Relaxed structures from a DFT study of iPrOH adsorbed on bare GaAs(110)

They can include metastable forms and reference structures, such as a clean host or a free molecule. Learned potentials proposed many of the starting structures, and made any amorphous part.

A slab (As30C3Ga30H8O), relaxed in r2SCAN+rVV10 with the first 24 atoms held:
72
Lattice="11.9803 0 0 0 11.2952 0 0 0 29" pbc="T T F"
As 1.997 1.584 5
As 5.99 1.583 5.001
As 9.984 1.584 5
As 1.997 7.231 5
As 5.99 7.231 5
As 9.984 7.231 5
Ga 0 0.397 5.671
Ga 3.993 0.396 5.671
Ga 7.987 0.396 5.671
Ga 0 6.044 5.671
Ga 3.993 6.044 5.671
Ga 7.987 6.044 5.671
Ga 1.996 2.787 7.159
Ga 5.99 2.787 7.159
Ga 9.984 2.787 7.159
As 0 4.211 7.239
As 3.993 4.21 7.239
As 7.987 4.21 7.239
Ga 1.997 8.434 7.158
Ga 5.99 8.434 7.159
Ga 9.984 8.434 7.158
As 0 9.858 7.238
As 3.994 9.858 7.238
As 7.987 9.858 7.238
Ga 3.995 -0.001 9.233
Ga 7.989 0.007 9.224
As 1.999 1.435 9.235
As 5.989 1.436 9.231
As 9.987 1.435 9.236
Ga 3.984 5.646 9.23
Ga 7.992 5.639 9.233
Ga 11.976 5.639 9.237
As 1.99 7.081 9.233
As 5.988 7.066 9.221
As 9.984 7.077 9.231
Ga 0.001 11.293 9.236
As 4.001 4.223 11.229
As 7.991 4.191 11.221
As 11.97 4.197 11.229
As 3.998 9.863 11.234
As 7.987 9.878 11.194
As 11.975 9.861 11.235
Ga 1.999 2.796 11.306
Ga 5.986 2.779 11.309
Ga 9.977 2.752 11.337
Ga 1.997 8.447 11.296
Ga 6.008 8.449 11.26
Ga 9.97 8.445 11.292
Ga 3.987 0.415 12.795
Ga 11.956 0.398 12.812
Ga 0.015 6.036 12.782
Ga 8.023 6.025 12.773
Ga 3.988 6.058 12.793
Ga 7.95 0.223 12.986
As 5.98 1.598 13.448
As 6.024 7.224 13.422
As 1.982 1.585 13.461
As 9.951 1.551 13.483
As 1.999 7.246 13.466
As 10.001 7.228 13.453
H 7.316 9.322 14.307
O 7.856 10.116 14.496
C 7.796 10.442 15.924
H 5.71 10.992 15.857
H 8.133 0.187 15.962
H 9.769 9.637 16.238
H 6.012 9.3 16.312
C 6.371 10.328 16.416
H 8.456 8.501 16.577
C 8.768 9.545 16.657
H 6.32 10.6 17.471
H 8.8 9.815 17.714

A slab (As30C3Ga30H8O), relaxed in r2SCAN+rVV10 with the first 24 atoms held:
72
Lattice="11.9803 0 0 0 11.2952 0 0 0 29" pbc="T T F"
As 1.997 1.584 5
As 5.99 1.583 5.001
As 9.984 1.584 5
As 1.997 7.231 5
As 5.99 7.231 5
As 9.984 7.231 5
Ga 0 0.397 5.671
Ga 3.993 0.396 5.671
Ga 7.987 0.396 5.671
Ga 0 6.044 5.671
Ga 3.993 6.044 5.671
Ga 7.987 6.044 5.671
Ga 1.996 2.787 7.159
Ga 5.99 2.787 7.159
Ga 9.984 2.787 7.159
As 0 4.211 7.239
As 3.993 4.21 7.239
As 7.987 4.21 7.239
Ga 1.997 8.434 7.158
Ga 5.99 8.434 7.159
Ga 9.984 8.434 7.158
As 0 9.858 7.238
As 3.994 9.858 7.238
As 7.987 9.858 7.238
Ga 3.991 0.006 9.224
As 1.993 1.434 9.236
As 5.991 1.435 9.23
As 9.98 1.434 9.235
Ga 0.003 5.639 9.237
Ga 3.988 5.639 9.234
Ga 7.995 5.646 9.23
As 1.996 7.077 9.231
As 5.992 7.066 9.222
As 9.989 7.08 9.233
Ga -0.001 11.293 9.236
Ga 7.984 11.294 9.234
As 0.009 4.196 11.228
As 3.988 4.19 11.221
As 7.978 4.221 11.229
As 0.004 9.861 11.235
As 3.992 9.878 11.196
As 7.981 9.862 11.234
Ga 2.002 2.751 11.337
Ga 5.992 2.777 11.31
Ga 9.98 2.795 11.307
Ga 2.01 8.445 11.291
Ga 5.971 8.449 11.261
Ga 9.983 8.446 11.297
Ga 0.021 0.398 12.812
Ga 7.991 0.413 12.796
Ga 3.956 6.024 12.773
Ga 11.964 6.035 12.781
Ga 7.992 6.057 12.793
Ga 4.026 0.222 12.989
As 5.998 1.596 13.449
As 5.955 7.223 13.423
As 2.026 1.551 13.484
As 9.995 1.585 13.462
As 1.977 7.225 13.451
As 9.981 7.245 13.466
H 4.658 9.317 14.306
O 4.109 10.105 14.494
C 4.13 10.404 15.928
H 6.179 11.084 15.906
H 3.728 0.125 15.98
H 2.206 9.473 16.199
H 5.975 9.367 16.319
C 5.552 10.368 16.44
H 3.582 8.414 16.538
C 3.206 9.436 16.63
H 5.571 10.618 17.502
H 3.143 9.684 17.691

A slab (As30C3Ga30H8O), relaxed in r2SCAN+rVV10 with the first 24 atoms held:
72
Lattice="11.9803 0 0 0 11.2952 0 0 0 29" pbc="T T F"
As 1.997 1.584 5
As 5.99 1.583 5.001
As 9.984 1.584 5
As 1.997 7.231 5
As 5.99 7.231 5
As 9.984 7.231 5
Ga 0 0.397 5.671
Ga 3.993 0.396 5.671
Ga 7.987 0.396 5.671
Ga 0 6.044 5.671
Ga 3.993 6.044 5.671
Ga 7.987 6.044 5.671
Ga 1.996 2.787 7.159
Ga 5.99 2.787 7.159
Ga 9.984 2.787 7.159
As 0 4.211 7.239
As 3.993 4.21 7.239
As 7.987 4.21 7.239
Ga 1.997 8.434 7.158
Ga 5.99 8.434 7.159
Ga 9.984 8.434 7.158
As 0 9.858 7.238
As 3.994 9.858 7.238
As 7.987 9.858 7.238
Ga 3.996 0.004 9.231
As 1.996 1.433 9.231
As 5.993 1.432 9.231
As 9.985 1.434 9.235
Ga 3.997 5.638 9.234
Ga 7.984 5.643 9.234
Ga 11.973 5.647 9.231
As 1.996 7.069 9.22
As 5.989 7.078 9.233
As 9.979 7.081 9.232
Ga 0.001 11.294 9.233
Ga 7.987 11.292 9.235
As 0.008 4.216 11.226
As 3.997 4.186 11.219
As 7.977 4.202 11.225
As 0.003 9.862 11.233
As 3.994 9.886 11.216
As 7.98 9.86 11.235
Ga 1.994 2.771 11.313
Ga 5.989 2.754 11.323
Ga 9.983 2.797 11.304
Ga 5.973 8.445 11.295
Ga 9.982 8.446 11.296
Ga 2.015 8.453 11.259
Ga 7.966 0.402 12.806
Ga 11.971 0.412 12.797
Ga 4.023 6.021 12.769
Ga 7.996 6.038 12.784
Ga 11.966 6.053 12.785
Ga 3.964 0.233 13.021
As 2.021 7.219 13.412
As 1.978 1.596 13.459
As 5.97 1.568 13.47
As 9.97 1.588 13.46
As 5.998 7.225 13.457
As 9.982 7.244 13.465
H 3.427 9.303 14.22
O 3.859 10.114 14.554
H 2.285 10.634 15.801
H 3.972 1.146 15.879
C 3.343 10.371 15.908
H 2.955 8.274 16.261
H 5.184 0.01 16.5
C 4.118 0.241 16.47
C 3.501 9.103 16.716
H 4.555 8.831 16.789
H 3.774 0.443 17.485
H 3.106 9.257 17.721

A slab (As30C3Ga30H8O), relaxed in r2SCAN+rVV10 with the first 24 atoms held:
72
Lattice="11.9803 0 0 0 11.2952 0 0 0 29" pbc="T T F"
As 1.997 1.584 5
As 5.99 1.583 5.001
As 9.984 1.584 5
As 1.997 7.231 5
As 5.99 7.231 5
As 9.984 7.231 5
Ga 0 0.397 5.671
Ga 3.993 0.396 5.671
Ga 7.987 0.396 5.671
Ga 0 6.044 5.671
Ga 3.993 6.044 5.671
Ga 7.987 6.044 5.671
Ga 1.996 2.787 7.159
Ga 5.99 2.787 7.159
Ga 9.984 2.787 7.159
As 0 4.211 7.239
As 3.993 4.21 7.239
As 7.987 4.21 7.239
Ga 1.997 8.434 7.158
Ga 5.99 8.434 7.159
Ga 9.984 8.434 7.158
As 0 9.858 7.238
As 3.994 9.858 7.238
As 7.987 9.858 7.238
Ga 3.996 0.007 9.224
As 1.996 1.435 9.23
As 5.994 1.435 9.236
As 9.987 1.434 9.235
Ga 3.998 5.639 9.234
Ga 7.984 5.639 9.236
Ga 11.972 5.647 9.231
As 1.995 7.067 9.221
As 5.991 7.076 9.231
As 9.977 7.08 9.233
Ga 0.002 11.294 9.234
Ga 7.988 11.294 9.236
As 0.008 4.222 11.229
As 3.998 4.191 11.222
As 7.977 4.197 11.229
As 0.005 9.862 11.234
As 3.994 9.878 11.195
As 7.982 9.861 11.235
Ga 1.993 2.778 11.31
Ga 5.984 2.752 11.336
Ga 9.986 2.796 11.306
Ga 2.015 8.449 11.261
Ga 5.977 8.445 11.292
Ga 9.984 8.447 11.297
Ga 7.964 0.398 12.812
Ga 11.975 0.414 12.796
Ga 4.03 6.025 12.773
Ga 8.003 6.036 12.782
Ga 11.975 6.058 12.794
Ga 3.959 0.222 12.987
As 1.987 1.597 13.449
As 2.031 7.225 13.423
As 5.959 1.552 13.483
As 9.97 1.585 13.461
As 6.008 7.226 13.452
As 9.986 7.245 13.466
H 3.329 9.322 14.311
O 3.872 10.114 14.496
C 3.831 10.435 15.926
H 1.752 11.013 15.885
H 4.182 0.174 15.964
H 5.797 9.603 16.217
H 2.036 9.315 16.326
C 2.409 10.337 16.433
H 4.473 8.483 16.565
C 4.798 9.522 16.646
H 2.373 10.603 17.49
H 4.845 9.788 17.703
